{"formula": "tetragonal La4YGa5(1 0 1) surface", "sg": "#123", "case": "14.4 Å thick", "xc": "HSE06 hybrid DFT", "vacuum work function [eV]": 3.27}
{"formula": "AlB2-type magnesium diboride(10-11) surface", "case": "10.6 Å thick", "xc": "HSE06 hybrid DFT", "vacuum work function [eV]": 3.42}
{"formula": "Mg2Si", "sg": "P-62m", "case": "(10-10) surface, 6.1 Å film", "xc": "mTASK", "vacuum work function [eV]": 3.61}
{"formula": "orthorhombic NbCo5(1 0 0) surface", "sg": "#65", "case": "7.1 Å thick", "xc": "r2SCAN meta-GGA", "vacuum work function [eV]": 4.38}
{"formula": "tetragonal PdAuAl4(1 0 1) surface", "sg": "#123", "case": "10.3 Å thick", "xc": "r2SCAN meta-GGA", "vacuum work function [eV]": 4.14}
{"formula": "trigonal SrOs2O6(10-11) surface", "sg": "#162", "case": "10.2 Å thick", "xc": "vdW-DF", "vacuum work function [eV]": 4.33}
{"formula": "Ni2SnSb", "case": "thin film exposing the (010) face, thickness ≈ 10 Å, indices referred to the ordered cell, Au substituted for the outermost Sn", "xc": "r2SCAN meta-GGA", "vacuum work function [eV]": 4.83}
{"formula": "SrCa4Au2", "case": "thin film exposing the (001) face, thickness ≈ 8 Å, indices referred to the ordered cell, Ba substituted for the outermost Ca", "xc": "r2SCAN meta-GGA", "vacuum work function [eV]": 2.16}
{"formula": "orthorhombic Pt2B(0 1 0) surface", "sg": "#58", "case": "13.9 Å thick", "xc": "r2SCAN meta-GGA", "vacuum work function [eV]": 5.05}
{"formula": "rhombohedral InSb2Te4", "sg": "#166", "case": "2D form, 1-layer", "xc": "DFT-LDA", "vacuum work function [eV]": 4.83}
{"formula": "hexagonal La3RhAg2In3(10-10) surface", "sg": "#189", "case": "6.5 Å thick", "xc": "r²SCAN+SOC", "vacuum work function [eV]": 2.54}
{"formula": "rhombohedral PdAu12In6(0001) surface", "sg": "#148", "case": "8.0 Å thick", "xc": "r2SCAN meta-GGA", "vacuum work function [eV]": 4.54}
{"formula": "Ir4Rh3", "sg": "I4/mmm", "case": "(101) surface, 8.0 Å film", "xc": "DFT (PBEsol)", "vacuum work function [eV]": 4.98}
{"formula": "tetragonal SmRu2Si2(1 0 0) surface", "sg": "#139", "case": "4.2 Å thick", "xc": "r2SCAN meta-GGA", "vacuum work function [eV]": 3.95}
{"formula": "PtPd2Cu", "sg": "Cmcm", "case": "(010) surface, 7.7 Å film", "xc": "HSE06 hybrid DFT", "vacuum work function [eV]": 5.18}
{"formula": "monoclinic Y3Co2Sn3(0 1 0) surface", "sg": "#12", "case": "8.6 Å thick", "xc": "r2SCAN meta-GGA", "vacuum work function [eV]": 4.28}
{"formula": "Sr2PtIn6", "sg": "P-3m1", "case": "(0001) surface, 12.6 Å film", "xc": "r2SCAN meta-GGA", "vacuum work function [eV]": 4.22}
{"formula": "tetragonal Zr2Sn(1 0 0) surface", "sg": "#129", "case": "8.1 Å thick", "xc": "DFT (PBEsol)", "vacuum work function [eV]": 3.82}
{"formula": "tetragonal PtPb2(1 0 0) surface", "sg": "#140", "case": "13.9 Å thick", "xc": "r²SCAN+SOC", "vacuum work function [eV]": 3.73}
{"formula": "BaSr2FeO5", "case": "thin film exposing the (010) face, thickness ≈ 12 Å, indices referred to the ordered cell, Se substituted for the outermost O", "xc": "vdW-DF-cx", "remark": "doubtful", "vacuum work function [eV]": 3.69}
{"formula": "tetragonal TaAl6(1 0 1) surface", "sg": "#139", "case": "8.4 Å thick", "xc": "MS-B86bl", "vacuum work function [eV]": 3.84}
{"formula": "tetragonal MgTaRh2(1 0 0) surface", "sg": "#139", "case": "8.4 Å thick", "xc": "vdW-DF3-opt2", "vacuum work function [eV]": 4.58}
{"formula": "Ti2VSn", "sg": "P4/mmm", "case": "(110) surface, 11.7 Å film", "xc": "r2SCAN meta-GGA", "vacuum work function [eV]": 4.54}
{"formula": "monoclinic Ba5Bi2O2(0 1 0) surface", "sg": "#12", "case": "8.3 Å thick", "xc": "N12", "vacuum work function [eV]": 2.11}
{"formula": "YZnGa3", "case": "thin film exposing the (100) face, thickness of about 8 Å, with substitution of the outermost Ga by Sn", "xc": "DFT-LDA", "vacuum work function [eV]": 4.12}
{"formula": "monoclinic Sc5AsSe5(1 0 0) surface", "sg": "#12", "case": "17.1 Å thick", "xc": "N12", "vacuum work function [eV]": 3.47}
{"formula": "ScTi2Ga4", "sg": "I4/mmm", "case": "(101) surface, 16.6 Å film", "xc": "HSE06 hybrid DFT", "vacuum work function [eV]": 4.54}
{"formula": "tetragonal Ag2Sn(1 0 0) surface", "sg": "#139", "case": "5.5 Å thick", "xc": "PBEsol+D3", "vacuum work function [eV]": 4.09}
{"formula": "hexagonal Y2PdAs2(10-10) surface", "sg": "#186", "case": "7.4 Å thick", "xc": "DFT (PBEsol)", "vacuum work function [eV]": 3.55}
{"formula": "AgAl", "case": "thin film exposing the (100) face, ~9 Å thick ({110} of the parent cubic lattice)", "xc": "DFT-LDA", "vacuum work function [eV]": 4.14}
{"formula": "tetragonal MgSc5Ir4(1 1 0) surface", "sg": "#123", "case": "4.4 Å thick", "xc": "optB88-vdW", "vacuum work function [eV]": 3.82}
{"formula": "tetragonal ThZn4(1 0 0) surface", "sg": "#139", "case": "6.3 Å thick", "xc": "optPBE-vdW", "vacuum work function [eV]": 4.13}